At the TPSS level, ordered Ba0.25Sr0.75BrI in I4mm shows a calculated bandgap energy of 3.9 eV. At the HSEsol level, Ge5SSe3Te in R3m (+1% biaxial strain in the (0001) plane) shows a calculated bandgap energy of 0.6 eV.